Formula; System; Functional; Remark; Distance of closest approach r_0 at E = 300 eV [Å]; Distance of closest approach r_0 at E = 1000 eV [Å]; Distance of closest approach r_0 at E = 3000 eV [Å]
lanthanum–lead neutral-atom pair in isolation; lowest electronic state found, head-on collision, vs. center-of-mass energy; scalar-relativistic LDA; not checked against measurements; 1.051; 0.789; 0.581